Calculated properties

* YNi2Ga (P63/mmc): LDA DOS within ~0.2 eV of E_F 0.565 states/eV per atom
* NiGe4 (P4/nbm), (101) surface, 3.8 Å film: N12 (remark: doubtful) DOS within ~0.2 eV of E_F 0.559 states/eV per atom
* Ta2AuAl, (110) film, about 8 Å thick: HSE06 DOS within ~0.2 eV of E_F 0.484 states/eV per atom
* η-AuSn4 (Ccce): r2SCAN DOS within ~0.2 eV of E_F 0.400 states/eV per atom
* (100) MgLaRhGe2 surface (I-4m2), slab thickness = 8.3 Å: r2SCAN+SOC DOS within ~0.2 eV of E_F 0.535 states/eV per atom
* IrCo3Ni2 (P3m1), (11-20) surface, 5.1 Å film: HSE06 DOS within ~0.2 eV of E_F 0.296 states/eV per atom, spin polarization around the Fermi energy 1.20 %
* (001) Ta5NbMo6 surface (Immm), slab thickness = 6.8 Å: PBEsol DOS within ~0.2 eV of E_F 1.083 states/eV per atom
* BaMgAu, film, in (101) orientation,, roughly 12 angstroms thick, using the ordered phase's crystallographic axes: HSE06 DOS within ~0.2 eV of E_F 0.593 states/eV per atom
* WRu2Si (P4/mmm), (110) surface, 4.0 Å film: MVS DOS within ~0.2 eV of E_F 1.019 states/eV per atom
* Co3Ag2Al (C2/m): WC DOS within ~0.2 eV of E_F 0.851 states/eV per atom, spin polarization around the Fermi energy -57.69 %, highest spin magnetic moment among all atomic sites 1.707 Bohr magnetons
* (10-11) Ni2Sn3 surface (R-3c), slab thickness = 10.5 Å: HSE06 DOS within ~0.2 eV of E_F 0.372 states/eV per atom
* (100) BaAuAgGe2 surface (I-4m2), slab thickness = 9.1 Å: HSE06 DOS within ~0.2 eV of E_F 0.360 states/eV per atom
* Y2AuAg3 (P4mm): r2SCAN DOS within ~0.2 eV of E_F 0.372 states/eV per atom
* SbNbSe4 (C2/m), 2D slab, 1L: PBEsol (remark: doubtful: the cells may differ in a second way, such as a distortion that only some of them made, so their differences needn't come from the stated change) DOS within ~0.2 eV of E_F 0.210 states/eV per atom
* (0001) TaRh3 surface (R-3m), slab thickness = 4.4 Å: HSE06 DOS within ~0.2 eV of E_F 0.689 states/eV per atom
* Sc3ZnN (Cmcm), (110) surface, 12.5 Å film: PBEsol DOS within ~0.2 eV of E_F 0.913 states/eV per atom